Simulation summary

DFT-r2SCAN gives Hf14ZrNbO32 (P1, #1) a crystallographic density Dx of 9.59 g/cm^3, an energy above the convex hull of competing phases of 9 meV per atom and an atomization energy per atom of 7.73 eV/atom.

DFT-r2SCAN predicts that ruthenium diselenide (RuSe2) (Pa-3, #205) has an E_form of -0.53 eV/atom. Experimentally, it has a formation enthalpy of -175.3 kJ/mol (298 K).

G₀W₀@r2SCAN (with r2SCAN's spin-orbit coupling added) predicts that TiGeO4 (Cmmm) has a calculated lowest direct G₀W₀ quasiparticle gap including SOC of 3.19 eV and a calculated G₀W₀+SOC gap difference Eg(direct) − Eg(fundamental) of 0.00 eV.

DFT-r2SCAN predicts that Fe2Co21B6 (Fm-3m, #225) has a crystallographic density Dx of 8.35 g/cm^3, an energy above the convex hull of competing phases of 39 meV per atom, an atomization energy per atom of 5.14 eV/atom and a DOS at EF of 0.93 per eV per atom.

DFT (LDA) predicts that Y2B3C2 (Cmmm, #65) has a specific surface energy of the easiest face in its most favourable termination of 1.50 J/m^2.

DFT-PBEsol gives Ca23ZnSn4O32 (Cmmm) a magnetic moment per atom of 0.00 μB per atom.

DFT-r2SCAN predicts that a (105)-oriented surface of ThNi2Ge2 (I4/mmm, #139) (nonmagnetic calculation) has a vacuum work function of 3.72 eV.

DFT-r2SCAN gives wurtzite-stannite copper cadmium germanium sulfide an E_form of -0.52 eV/atom.

DFT-HSE06 predicts that BaSn2O5 (Pnma, #62) has a magnetic moment per atom of 0.00 μB per atom.

DFT-r2SCAN predicts that Li4CuAl3O8 (R-3m, #166) has a magnetic moment per atom of 0.00 μB per atom.

DFT-r2SCAN predicts that Zn2Mn3O8 (P4_332, #212) has a mean atomic volume of 10.5 Å^3/atom.

DFT-r2SCAN predicts that a neutral Cu monovacancy in Cu4TiS4 (I-42m, #121) (at the Cu-rich extreme) has a ΔEf of 0.68 eV.

DFT-r2SCAN predicts that Sc3Co7B2 (R-3m) has a mean atomic volume of 12.0 Å^3/atom.

r2SCAN+rVV10 gives CdSnSbP (Cc, #9) a crystallographic density Dx of 5.42 g/cm^3, an energy above the convex hull of competing phases of 20 meV per atom and an atomization energy per atom of 2.87 eV/atom.

r2SCAN+U+rVV10 predicts that TmBiTe3 (R3m) has a K0 of 31 GPa.

r2SCAN+U predicts that Ca5DyFeTi5Si6O30 (P1) (remark: 4f moments left out; the magnetic order is undecided) has a magnetic moment per atom of 0.10 μB per atom.